DFT results

The random-alloy phase of GexTi1−xO2 (x = 0.881) (No. 136) was studied in r²SCAN, where its E_form equals -1.98 eV/atom.

Within r²SCAN, a random alloy of La0.467Y0.533Ir3B2 (P6/mmm) is found to have an E_form of -0.73 eV/atom.

The random-alloy phase of CoxRu1−xGa (x = 0.5) (No. 221) was studied in r²SCAN, where its E_form equals -0.26 eV/atom.

Within r²SCAN+rVV10, a random alloy of Ga0.244In0.756Sb (F-43m) is found to have an E_form of -0.19 eV/atom.

Within r²SCAN+rVV10, tetragonal SnGa2CdAs4 (No. 121) is found to have an E_form of -0.29 eV/atom.

Within r²SCAN+rVV10, the random-alloy phase of CuAl(Te1−xSx)2 (x = 0.896) (No. 122) is found to have an E_form of -0.89 eV/atom.

tetragonal Sc5GeS4 (No. 87) was studied in r²SCAN, where its E_form equals -1.91 eV/atom.

Ag2ThI8 (C2/m) was studied in r²SCAN+rVV10, where its E_form equals -0.69 eV/atom.

Within r²SCAN, monoclinic SrAu2S4O16 (No. 15) is found to have an E_form of -1.36 eV/atom.

orthorhombic Ti5Te (No. 65) was studied in r²SCAN, where its E_form equals -0.22 eV/atom.

The random-alloy phase of (VxNb1−x)2B3 (x = 0.75) (No. 63) was studied in r²SCAN, where its E_form equals -0.81 eV/atom.

Within r²SCAN+U, cubic CoF2 (No. 225) is found to have an E_form of -2.33 eV/atom. Experimentally, CoF2 (P42/mnm) has a formation enthalpy of -692 kJ/mol (single crystal, 298 K).

CuF3 (C2/m) was studied in r²SCAN+rVV10, where its E_form equals -1.64 eV/atom.

Within r²SCAN, trigonal CsYSe2O8 (No. 164) is found to have an E_form of -1.70 eV/atom.

Within r²SCAN+rVV10, hexagonal SnSeS (No. 186) is found to have an E_form of -0.47 eV/atom.

Within r²SCAN, the random-alloy phase of CrxTa1−xB2 (x = 0.5) (No. 191) is found to have an E_form of -0.52 eV/atom.